Computed values

PBEsol gives rhombohedral Mo₅Ti₂ in R-3m, No. 166 a formation energy from the elements of -0.1 eV per atom. HSE06 gives monoclinic ordered Ga₂Se₁.₅S₀.₅Te in Cm, No. 8 a formation energy from the elements of -0.6 eV per atom. r2SCAN gives monoclinic S₂Se₂Y₃ in C2/m, No. 12 a formation energy from the elements of -2.3 eV per atom. mBEEF gives KSr2BiO5 in Immm (remark: doubtful: it includes the strain energy of another functional's geometry) a formation energy from the elements of -2.1 eV per atom. PBEsol gives orthorhombic Ir₂Te₂Y₇ in Imm2, No. 44 a formation energy from the elements of -0.9 eV per atom. r2SCAN gives tetragonal Al₄CuNiPt₄Ru₆ in I4/mmm, No. 139 a formation energy from the elements of -0.2 eV per atom. rVV10 gives monoclinic ordered BiSbSe₁.₅Te₁.₅ in P2/m, No. 10 a formation energy from the elements of -0.2 eV per atom. r2SCAN predicts that trigonal As₂Cu₂LaSr in P-3m1, No. 164 has a formation energy from the elements of -1.0 eV per atom. r2SCAN gives tetragonal AuIn₃N₄Sr₄ in I4mm, No. 107 a formation energy from the elements of -0.6 eV per atom. r²SCAN+rVV10 predicts that tetragonal Hf₂NNiZn in P4/nmm, No. 129 (remark: doubtful: it includes the strain energy of another functional's geometry) has a formation energy from the elements of -1.0 eV per atom. HSE06 predicts that CsAuSe2S in C2/c has a formation energy from the elements of -0.5 eV per atom. LDA predicts that hexagonal Cu₃Mg₃Y in P6₃/m, No. 176 (remark: doubtful: it includes the strain energy of another functional's geometry) has a formation energy from the elements of -0.1 eV per atom.